Computed values

With DFT (PBEsol), we obtain for FeCoCd (P3m1, no. 156) a density of states within about 0.2 eV of the Fermi level of 1.101 states/eV per atom, a spin polarisation near the Fermi level of -64.82 % and a largest spin moment on one atom of 2.655 μB. Calculations on beta-TaRu (pressure: 3 GPa) with DFT-LDA yield a density of states within about 0.2 eV of the Fermi level of 1.469 states/eV per atom and a mean Fermi velocity of 3.656 10⁵ m/s. Calculations on Ta3Zr2CN4 (P3m1, no. 156) (in the Ta3Nb2CN4 lattice) with hybrid DFT (HSE06) yield a density of states within about 0.2 eV of the Fermi level of 0.368 states/eV per atom. With WC, we obtain for SnBeS2 (R-3m) (at 1.5 GPa) a density of states within about 0.2 eV of the Fermi level of 0.166 states/eV per atom and a mean Fermi velocity of 5.233 10⁵ m/s. Calculations on Sc2CoIn (P4/mmm) with DFT (PBEsol) yield a density of states within about 0.2 eV of the Fermi level of 0.513 states/eV per atom, a mean Fermi velocity of 4.229 10⁵ m/s, a spin polarisation near the Fermi level of 4.52 %, a largest spin moment on one atom of 0.783 μB, a magnetocrystalline anisotropy (positive for an easy axis) of -0.002 meV/atom and a magnetocrystalline anisotropy per volume (positive for an easy axis) of -0.017 MJ/m³. With optB88-vdW, we obtain for Ti2SiSbTe2 (P-4m2, no. 115) a density of states within about 0.2 eV of the Fermi level of 0.452 states/eV per atom. Calculations on Hf8Pt (I4/mmm, no. 139) with DFT (r2SCAN) yield a density of states within about 0.2 eV of the Fermi level of 1.357 states/eV per atom. Calculations on AgCu2Cl4 (P-42m) with AM05 (remark: doubtful: the average over energy may be far from the value at the Fermi level itself, and can even change the other way) yield a density of states within about 0.2 eV of the Fermi level of 1.101 states/eV per atom. Calculations on In2CoAu3Sn3 (P3m1, no. 156) (in the In2AgAu3Sn3 lattice) with r2SCAN+rVV10 yield a density of states within about 0.2 eV of the Fermi level of 0.490 states/eV per atom and a largest spin moment on one atom of 2.214 μB. With DFT (r2SCAN), we obtain for PdPt2NiGe2 (P3m1, no. 156) a density of states within about 0.2 eV of the Fermi level of 0.361 states/eV per atom. With DFT-LDA, we obtain for MoNi5 (Cmmm, no. 65) a density of states within about 0.2 eV of the Fermi level of 0.903 states/eV per atom. With DFT (PBEsol), we obtain for hafnium indium carbide MAX phase a density of states within about 0.2 eV of the Fermi level of 0.246 states/eV per atom. With DFT (r2SCAN), we obtain for Pd3Cu3Sn2 (Pmmm, no. 47) (in the Ni3Cu3Sn2 lattice) a density of states within about 0.2 eV of the Fermi level of 0.340 states/eV per atom, a shear modulus (Hill average) of 67.90 GPa, a Young's modulus (Hill average) of 188.6 GPa, a Poisson's ratio (Hill average) of 0.389, a longitudinal speed of sound in a polycrystal of 5.638 km/s and a transverse speed of sound in a polycrystal of 2.402 km/s. With DFT (r2SCAN), we obtain for Ti2MoGe6 (C222, no. 21) ((001) plane strained biaxially by +1%) a density of states within about 0.2 eV of the Fermi level of 0.311 states/eV per atom, an energy relative to the unstrained cell of 2.970 meV/atom and a mean in-plane stress, positive in tension of 2.966 GPa. With vdW-DF, we obtain for Pt2In3 (P-3m1, no. 164) (under uniaxial strain of -3% in the [11-20] direction) a density of states within about 0.2 eV of the Fermi level of 0.257 states/eV per atom. Calculations on MgHfNi4 (F-43m, no. 216) ((001) plane strained biaxially by -2.4%) with DFT (PBEsol) yield a density of states within about 0.2 eV of the Fermi level of 0.664 states/eV per atom, an energy relative to the unstrained cell of 12.73 meV/atom and a mean in-plane stress, positive in tension of -6.621 GPa. Calculations on U2Mo (I4/mmm, no. 139) with WC yield a density of states within about 0.2 eV of the Fermi level of 2.299 states/eV per atom and a mean Fermi velocity of 2.175 10⁵ m/s. Calculations on LuAu2 (P6/mmm, no. 191) (under uniaxial strain of +3.6% in the [0001] direction) with DFT (PBEsol) yield a density of states within about 0.2 eV of the Fermi level of 0.591 states/eV per atom, a mean Fermi velocity of 5.991 10⁵ m/s and a uniaxial stress, positive in tension of 3.678 GPa. In experiments on VFe (CsCl type, ordered, Pm-3m), the ordered moment is 1.14 μB (for Fe, approximate, derived from sublattice moments of 80% ordered sample). Calculations on VFe (Imma, no. 74) with r2SCAN+SOC (remark: doubtful) yield a density of states within about 0.2 eV of the Fermi level of 0.732 states/eV per atom, a largest spin moment on one atom of 2.341 μB and a largest orbital moment on one atom, in size of 0.037 μB. Calculations on WAu3 (Pmmn, no. 59) (under uniaxial strain of +0.75% in the [010] direction) with HSE12 yield a density of states within about 0.2 eV of the Fermi level of 0.703 states/eV per atom. With DFT-LDA, we obtain for Sr2Au6In (Fm-3m) (remark: doubtful) a density of states within about 0.2 eV of the Fermi level of 0.253 states/eV per atom. With DFT-LDA, we obtain for YbCo2Ga2 (I4/mmm, no. 139) ((001) plane strained biaxially by -3%) a density of states within about 0.2 eV of the Fermi level of 0.747 states/eV per atom, an energy relative to the unstrained cell of 3.573 meV/atom and a mean in-plane stress, positive in tension of -1.473 GPa. With OFR2, we obtain for Ta7W (Cmmm, no. 65) (under uniaxial strain of +1% in the [100] direction) a density of states within about 0.2 eV of the Fermi level of 1.224 states/eV per atom. With DFT (PBEsol), we obtain for CsTaI3 (P63/mmc) (remark: doubtful: the k-mesh, or the interpolation on it, may be too coarse) a density of states within about 0.2 eV of the Fermi level of 0.378 states/eV per atom. Calculations on NiSi (nickel monosilicide) (C2/m, no. 12) with N12 yield a density of states within about 0.2 eV of the Fermi level of 0.320 states/eV per atom. Calculations on CoPdB2 (Pmc21, no. 26) with HSEsol yield a density of states within about 0.2 eV of the Fermi level of 0.359 states/eV per atom. With DFT (PBEsol), we obtain for V3Pt5 (P4/mmm) a density of states within about 0.2 eV of the Fermi level of 0.775 states/eV per atom, a shear modulus (Hill average) of 127.8 GPa, a Young's modulus (Hill average) of 330.7 GPa, an elastic constant C11 of 523.5 GPa, an elastic constant C12 of 104.2 GPa and an elastic constant C13 of 183.1 GPa. Calculations on MgZrCd (P4/nmm) with DFT (r2SCAN) yield a density of states within about 0.2 eV of the Fermi level of 0.551 states/eV per atom, a shear modulus (Hill average) of 36.94 GPa, a Young's modulus (Hill average) of 93.42 GPa, an elastic constant C11 of 121.4 GPa, an elastic constant C12 of 25.29 GPa and an elastic constant C13 of 54.64 GPa. Calculations on Pd4Ge (P4/nbm, no. 125) (in the Au4Ge lattice) with optB88-vdW (remark: doubtful) yield a density of states within about 0.2 eV of the Fermi level of 0.478 states/eV per atom. With DFT (r2SCAN), we obtain for Os4IrCoSi2 (P-4m2, no. 115) (in the Mo4IrCoSi2 lattice) a density of states within about 0.2 eV of the Fermi level of 0.871 states/eV per atom, a spin polarisation near the Fermi level of 2.79 % and a largest spin moment on one atom of 2.015 μB. Calculations on TaCo5 (P-62m, no. 189) with DFT (PBEsol) yield a density of states within about 0.2 eV of the Fermi level of 1.048 states/eV per atom, a spin polarisation near the Fermi level of -31.88 % and a largest spin moment on one atom of 0.945 μB. With DFT (PBEsol), we obtain for Ta4AlSn (I422, no. 97) (in the Ta4AlGe lattice) a density of states within about 0.2 eV of the Fermi level of 0.653 states/eV per atom.